formula	space group	system	theory	remark	largest spin moment on one atom [μB]
RhCuF8(100)	Imm2	film thickness 6.2 Å	r2SCAN+rVV10	-	0.828
ilmenite-type MnSnO3	-	substitutional Nb impurity at the Sn site (Nb_{Sn}), 1/8 substitution	r2SCAN meta-GGA	-	4.172
BaPCl	Cc	S substituting for Cl, under -3% of biaxial strain in the (001) plane (on the ordered crystal's own axes), 12.5% S	GGA-PBE	-	0.262
CrSiTe3	R-3	sheet, 3 layers	GGA-PBE	-	2.901
MnZnPCl	R3m	two-dimensional crystal, 3-layer	PBE+D3(BJ)	not the ground state	4.138
CrB(001)	Cmcm	film thickness 8.7 Å	GGA-PBEsol	doubtful: differences from other cells or methods may come from unequal k-meshes, smearings or other settings	1.017
InCuGa2O4	P-6m2	substitutional Hg impurity at the Ga site (Hg_{Ga}), 1/8 substitution	r2SCAN meta-GGA	-	0.125
ErTlSeTe	R3m	-	HSE06 hybrid DFT	-	2.639